Relaxed structures from a DFT study of Hf(MeCp)2Me(OMe) adsorbed on W(110), with half a layer of O in threefold hollows (2×1)

They can include metastable forms and reference structures, such as a clean host or a free molecule. Learned potentials proposed many of the starting structures, and made any amorphous part.

A slab (C14H20HfO13W96), relaxed in r2SCAN+rVV10 with the first 48 atoms held:
144
Lattice="13.7798 0 0 -3.9889 12.308 0 0 0 32" pbc="T T F"
W 4.714 0.513 5
W 11.604 0.513 5
W 0.363 1.538 5
W 7.253 1.538 5
W 2.901 2.564 5
W 9.791 2.564 5
W 5.439 3.59 5
W 12.329 3.59 5
W 1.088 4.615 5
W 7.978 4.615 5
W 3.626 5.641 5
W 10.516 5.641 5
W -0.725 6.667 5
W 6.165 6.667 5
W 1.813 7.692 5
W 8.703 7.692 5
W -2.538 8.718 5
W 4.351 8.718 5
W 0 9.744 5
W 6.89 9.744 5
W 2.538 10.77 5
W 9.428 10.77 5
W -1.813 11.795 5
W 5.077 11.795 5
W 0 0 7.235
W 6.89 0 7.235
W 2.538 1.026 7.235
W 9.428 1.026 7.235
W 5.077 2.051 7.235
W 11.967 2.051 7.235
W 0.725 3.077 7.235
W 7.615 3.077 7.235
W 3.264 4.103 7.235
W 10.154 4.103 7.235
W -1.088 5.128 7.235
W 5.802 5.128 7.235
W 1.45 6.154 7.235
W 8.34 6.154 7.235
W 3.989 7.18 7.235
W 10.879 7.18 7.235
W -0.363 8.205 7.235
W 6.527 8.205 7.235
W 2.176 9.231 7.235
W 9.066 9.231 7.235
W -2.176 10.257 7.235
W 4.714 10.257 7.235
W 0.363 11.282 7.235
W 7.253 11.282 7.235
W 4.329 8.722 9.448
W 4.694 0.515 9.457
W 11.589 0.513 9.461
W 0.35 1.546 9.499
W 7.241 1.54 9.494
W 2.883 2.568 9.46
W 9.776 2.566 9.455
W 5.426 3.589 9.492
W 12.318 3.595 9.499
W 1.071 4.621 9.462
W 7.961 4.621 9.467
W 3.619 5.644 9.497
W 10.492 5.653 9.506
W -0.743 6.669 9.459
W 6.158 6.667 9.468
W 1.798 7.697 9.498
W 8.698 7.702 9.503
W -2.556 8.723 9.458
W -0.013 9.75 9.497
W 6.878 9.752 9.492
W 2.52 10.772 9.46
W 9.412 10.779 9.456
W -1.827 11.801 9.499
W 5.064 11.801 9.501
W 6.39 8.286 11.622
W 6.766 0.045 11.663
W 13.667 0.043 11.662
W 2.567 1.009 11.712
W 9.466 1.005 11.714
W 4.957 2.099 11.655
W 11.852 2.092 11.668
W 7.636 3.038 11.692
W 0.756 3.067 11.716
W 10.033 4.138 11.653
W 3.15 4.154 11.661
W -1.064 5.11 11.714
W 5.83 5.132 11.729
W 1.329 6.201 11.666
W 8.226 6.153 11.749
W 4.005 7.168 11.692
W 10.899 7.161 11.71
W -0.486 8.248 11.659
W 2.201 9.214 11.711
W 9.092 9.202 11.706
W -2.294 10.302 11.661
W 4.6 10.299 11.667
W 0.388 11.264 11.711
W 7.286 11.267 11.715
O 0.909 1.346 12.859
O 7.811 1.333 12.862
O -0.908 3.39 12.864
O 6.008 3.362 12.869
O 4.159 5.45 12.876
O 11.066 5.433 12.874
O 2.367 7.499 12.867
O 9.311 7.535 12.905
O 0.546 9.543 12.857
O 7.447 9.536 12.868
O -1.263 11.598 12.862
O 5.62 11.591 12.864
C 7.157 5.9 13.805
H 6.09 5.671 13.948
H 7.814 5.093 14.135
H 7.444 6.914 14.11
H 4.84 7.76 14.415
H 9.673 3.501 14.708
H 8.084 2.904 15.196
H 4.269 3.283 15.192
H 3.21 5.695 15.202
H 9.817 6.104 15.185
C 5.117 7.691 15.46
H 5.723 2.353 15.597
C 9.037 3.288 15.571
H 6.874 9.067 15.565
C 5.058 3.152 15.939
H 9.511 2.479 16.132
O 5.771 4.345 16.102
C 9.312 5.822 16.1
C 6.196 8.393 16.073
C 3.229 6.098 16.215
Hf 6.778 5.948 16.25
H 2.33 6.708 16.338
C 8.876 4.506 16.423
C 4.443 6.933 16.435
H 4.602 2.855 16.888
H 3.177 5.273 16.926
C 8.986 6.685 17.168
H 9.195 7.742 17.212
C 6.189 8.066 17.439
C 8.271 4.572 17.698
C 5.143 7.125 17.66
H 7.815 3.742 18.218
C 8.322 5.914 18.157
H 6.875 8.434 18.185
H 4.876 6.683 18.61
H 7.96 6.271 19.11

A slab (C14H20HfO13W96), relaxed in r2SCAN+rVV10 with the first 48 atoms held:
144
Lattice="13.7798 0 0 -3.9889 12.308 0 0 0 32" pbc="T T F"
W 4.714 0.513 5
W 11.604 0.513 5
W 0.363 1.538 5
W 7.253 1.538 5
W 2.901 2.564 5
W 9.791 2.564 5
W 5.439 3.59 5
W 12.329 3.59 5
W 1.088 4.615 5
W 7.978 4.615 5
W 3.626 5.641 5
W 10.516 5.641 5
W -0.725 6.667 5
W 6.165 6.667 5
W 1.813 7.692 5
W 8.703 7.692 5
W -2.538 8.718 5
W 4.351 8.718 5
W 0 9.744 5
W 6.89 9.744 5
W 2.538 10.77 5
W 9.428 10.77 5
W -1.813 11.795 5
W 5.077 11.795 5
W 0 0 7.235
W 6.89 0 7.235
W 2.538 1.026 7.235
W 9.428 1.026 7.235
W 5.077 2.051 7.235
W 11.967 2.051 7.235
W 0.725 3.077 7.235
W 7.615 3.077 7.235
W 3.264 4.103 7.235
W 10.154 4.103 7.235
W -1.088 5.128 7.235
W 5.802 5.128 7.235
W 1.45 6.154 7.235
W 8.34 6.154 7.235
W 3.989 7.18 7.235
W 10.879 7.18 7.235
W -0.363 8.205 7.235
W 6.527 8.205 7.235
W 2.176 9.231 7.235
W 9.066 9.231 7.235
W -2.176 10.257 7.235
W 4.714 10.257 7.235
W 0.363 11.282 7.235
W 7.253 11.282 7.235
W 4.697 0.517 9.458
W 11.583 0.515 9.45
W 0.35 1.546 9.494
W 7.24 1.544 9.498
W 2.885 2.574 9.455
W 9.773 2.566 9.46
W 5.426 3.595 9.498
W 12.317 3.595 9.501
W 1.072 4.617 9.461
W 7.957 4.616 9.456
W 3.614 5.649 9.499
W 10.504 5.643 9.494
W -0.741 6.668 9.456
W 6.147 6.671 9.46
W 1.802 7.698 9.5
W 8.689 7.691 9.494
W -2.557 8.723 9.465
W 4.335 8.723 9.462
W 6.884 9.746 9.5
W -0.024 9.756 9.505
W 2.521 10.771 9.459
W 9.419 10.768 9.469
W -1.819 11.805 9.499
W 5.062 11.8 9.499
W 13.645 0.075 11.627
W 6.767 0.042 11.66
W 2.565 0.997 11.702
W 9.455 1.009 11.712
W 4.958 2.096 11.661
W 11.853 2.093 11.665
W 0.76 3.063 11.714
W 7.641 3.057 11.711
W 3.151 4.146 11.661
W 10.03 4.146 11.663
W -1.051 5.107 11.715
W 5.83 5.111 11.711
W 1.335 6.196 11.67
W 8.219 6.198 11.652
W 10.898 7.138 11.695
W 4.02 7.17 11.715
W -0.484 8.241 11.651
W 6.415 8.259 11.663
W 2.2 9.213 11.714
W 9.101 9.236 11.741
W -2.289 10.254 11.728
W 4.594 10.303 11.665
W 0.383 11.263 11.71
W 7.273 11.27 11.702
O 0.923 1.335 12.862
O 7.798 1.338 12.857
O -0.906 3.384 12.864
O 5.989 3.392 12.861
O 4.172 5.449 12.858
O 11.074 5.435 12.863
O 9.262 7.439 12.879
O 2.357 7.494 12.865
O 0.55 9.536 12.873
O 7.429 9.556 12.881
O -1.221 11.634 12.892
O 5.631 11.602 12.867
C 10.399 10.024 13.81
H 9.621 9.283 14.043
H -2.359 9.671 14.012
H 10.181 11.041 14.135
H -1.352 7.739 14.442
H 12.339 0.316 14.665
H 7.661 10.123 15.15
H 2.642 0.545 15.221
H 0.078 0.813 15.408
H 10.136 6.722 15.382
H 0.498 9.507 15.444
C -1.694 7.806 15.468
C 12.846 0.463 15.623
C 10.873 7.25 15.971
H 12.327 1.273 16.142
C 8.191 10.299 16.078
C 2.714 0.125 16.229
O -1.832 11.15 16.241
Hf -3.119 9.747 16.271
C 0.354 9.057 16.427
C 8.83 11.518 16.437
H 3.77 0.081 16.512
C -0.979 8.399 16.526
H 1.147 8.318 16.57
H 2.187 0.785 16.927
H 7.968 8.363 17.144
C 8.352 9.372 17.128
H 0.47 9.831 17.186
C 10.84 7.501 17.353
C -1.78 8.255 17.692
C 9.393 11.325 17.721
H 10.058 7.206 18.035
C 9.111 10.002 18.148
H -3.814 12.058 18.271
H -1.513 8.6 18.682
H 9.395 9.568 19.095
